First-principles data

formula; system; theory; net spin on the atom (in its Voronoi cell) [electrons]; net s spin on the atom (in its PAW sphere) [electrons]; net p spin on the atom (in its PAW sphere) [electrons]
diamond cubic elemental silicon; sulfur on a lattice site (S_Si), charge +1, spin 1/2, about C3v symmetry, nucleus: Si with 4 Si at 2.36 to 2.37 Å, 8.06 Å from the atom with the most spin, mean of 3 alike; HSE06; 0.005; 0.001; 0.001